Simulation summary

According to a mean-field microkinetic model on r²SCAN+rVV10//rev-vdW-DF2 (worse than guessing on published processes), thermal ALD of Rh on Rh(211) from Rh(CH2CHCHCH2)Cp, then O3, then H2 (doses: 10 Pa for 2 s then 100 Pa for 10 s then 100 Pa for 10 s, with 5 s purges) (remark: this model missed its lab check; every site acts as a step edge in the model; the precursor already loosens a ligand as it lands; the model has no sink for the precursor's carbon, so any that stays limits growth; saturation is unsure, as dense layers rebuild the surface; the slab's lower magnetic state isn't used; self-limited growth) has a net growth per cycle (GPC) of Rh at 200 °C of 1.3 atoms/nm², a net growth per cycle (GPC) of Rh at 300 °C of 2.7 atoms/nm² and a net growth per cycle (GPC) of Rh at 400 °C of 2.3 atoms/nm².